Simulation summary

Within transition-state theory on rev-vdW-DF2//r2SCAN+rVV10 (no better than guessing on published processes), the initial uptake of bis(ethylcyclopentadienyl)ruthenium after the inhibitor acetylacetone (enol) (100 Pa; a layer with a one-molecule gap in each cell wherever it stays) on native copper oxide, modeled as Cu$_{2}$O(100) with 5.6 bridging OH groups per nm², versus SiOCH, modeled as methylated amorphous SiO$_{2}$ with 2.8 Si-CH$_{3}$ and 1.4 OH groups per nm² (precursor at 10 Pa) (remark: this method missed its lab check on sticking probabilities; first steps on ideal surfaces, not a film's selectivity; one patch of a glass that a learned potential made; the slab may have a lower form; this approach missed its lab check on selectivity; uptake on SiOCH may be too high; uptake on oxidised Cu may be too low) is found to have a log10(rate on oxidised Cu / rate on SiOCH) at 250 °C of 5.7 and a log10(rate on oxidised Cu / rate on SiOCH) at 350 °C of 4.2.